PBEsol on HSE06 geometries gives Ba on Hf's site next to S on O's site in monoclinic HfO2 in P21/c (charge +1, spin 1/2, on the O site with 3 Hf at a mean 2.08 Å, about C1 symmetry) (remark: this charge is never the stable one) a total net spin on barium atoms of 0.03 electrons, a total net spin on hafnium atoms of 0.03 electrons, a total net spin on oxygen atoms of 0.49 electrons and a total net spin on sulfur atoms of 0.45 electrons.